Calculated properties

Within PET-OMat-S (machine-learned potential), Rb2Mg2AsSb [P4mm] (remark: without LO-TO splitting) is found to have a maximum zone-center phonon frequency (no LO-TO splitting) of 263 cm-1.
CsAlS2 [C2/c] was studied in r²SCAN (remark: without LO-TO splitting), where its maximum zone-center phonon frequency (no LO-TO splitting) equals 526 cm-1.
Within r²SCAN, Cd2Sn2As2BiSb [C2] (remark: without LO-TO splitting) is found to have a maximum zone-center phonon frequency (no LO-TO splitting) of 202 cm-1.
HfPt5 [Cmmm] was studied in HSE12s (remark: without LO-TO splitting), where its maximum zone-center phonon frequency (no LO-TO splitting) equals 178 cm-1.